DFT results

crystal & system & method & remark & result \\
\hline
strained Si(001)-2x1:H (+1.5% in-plane, negative for compression) & reaction PH3(g) + H* → PH2* + H2(g) (exchange with a surface group; the two bonds swap partners) at a surface Si atom, lateral cell area of 2.44 nm² & rev-vdW-DF2//r2SCAN+rVV10 & not checked against measurements & adsorption energy before reaction (negative if bound) -0.23 eV; reaction energy after desorption of the gaseous product, relative to the separated reactants -0.30 eV; product-complex energy relative to the separated reactants (products adsorbed, not yet desorbed) -0.35 eV; E_des (product) 0.04 eV \\
cyclo[C(CHCH3)CHCHCHCH] adsorbed on Ir(211) & - & optB88-vdW//rev-vdW-DF2 & the same calculation in rev-vdW-DF2 missed its lab check on binding energies & Gibbs adsorption energy within the harmonic approximation at 200 °C and 10 Pa -2.30 eV; Gibbs adsorption energy within the harmonic approximation at 300 °C and 10 Pa -1.99 eV; Gibbs adsorption energy within the harmonic approximation at 400 °C and 10 Pa -1.69 eV \\
gas-phase reaction GaMe2(OiPr) → GaMe2 + OiPr & - & a collision-limit estimate on r2SCAN-D4//PBE0-D3(BJ) & not checked against measurements & upper limit of log10 k∞ (k∞ in s⁻¹) at 200 °C -23.1; upper limit of log10 k∞ (k∞ in s⁻¹) at 300 °C -15.7; upper limit of log10 k∞ (k∞ in s⁻¹) at 400 °C -10.5 \\
hydroxylated monoclinic ZrO2(-111), with 4.5 bridging OH per nm² & 3-hexyne adsorbed, 1.33 nm² cell & r2SCAN+rVV10 & - & adsorption-induced dipole moment per cell, positive if its positive end points away from the surface 0.18 e Å; ZPE correction to E_ads 0.02 eV; harmonic adsorption entropy at 250 °C and 1 bar -170 J/(mol K) \\
F⁻-induced Ge–H bond scission in the SiGe model cluster Ge(SiH3)F2–H in water & microsolvated by 3 extra waters, 1 mol/L etchant, associative route, not the most favorable path found & LC-ωPBE-D3(BJ)/SMD//B3LYP-D4 & this method missed its lab check; rough, as a constrained structure stands in for a saddle; ωB97M-V's barriers for Ge and SiGe are far above those from measured etch rates & maximum Gibbs energy rise from the reactants or any minimum to a later transition state at 25 °C 148.4 kJ mol⁻¹ \\
clean (0001) facet of α-Al2O3 & reaction Al* + 3 HCl(g) + TMEDA(g) → Al vacancy holding 3 H + AlCl3(TMEDA)(g) (TMEDA = tetramethylethylenediamine) at a top Al atom (originally bonded to 3 O), A = 1.37 nm² per surface cell & RPBE//r2SCAN+rVV10 & not checked against measurements & overall reaction energy per removed atom -2.12 eV \\
amorphous SiO2 with 4.1 F per nm² & ligand transfer F* + AlCl(CH3)2 → Cl* + AlF(CH3)2, which hands Cl to a top Si atom (originally bonded to 3 O and 1 F), 1.45 nm² cell & transition-state theory on rev-vdW-DF2//r2SCAN+rVV10 & r2SCAN+rVV10 missed its lab check on barriers; a higher saddle may lie on the way; one patch of a glass that a learned potential made; the products lie above the transition state & base-10 logarithm of the forward rate per unoccupied site in s⁻¹, from the gas at 1 Torr, 150 °C -4.4; base-10 logarithm of the forward rate per unoccupied site in s⁻¹, from the gas at 1 Torr, 250 °C -3.5; base-10 logarithm of the forward rate per unoccupied site in s⁻¹, from the gas at 1 Torr, 350 °C -2.9; log10 of the unimolecular rate constant in s⁻¹ at 150 °C, adsorbed state to transition state 0.6; log10 of the unimolecular rate constant in s⁻¹ at 250 °C, adsorbed state to transition state 2.8; log10 of the unimolecular rate constant in s⁻¹ at 350 °C, adsorbed state to transition state 4.2 \\
cleavage of the Ge–Ge bond in GeH2F-GeH3 (Ge cluster model) by F⁻ in aqueous solution & extra explicit H2O: 3, etchant: 1 mol/L, pathway: direct, no adduct & LC-ωPBE-D3(BJ)/SMD//B3LYP-D4 & this method missed its lab check; ωB97M-V's barriers for Ge and SiGe are far above those from measured etch rates & maximum Gibbs energy rise from the reactants or any minimum to a later transition state at 25 °C 145.5 kJ mol⁻¹; decadic logarithm of the Eyring–Polanyi rate per bond in s⁻¹ at 25 °C with etchant at 1 mol dm⁻³ -12.7 \\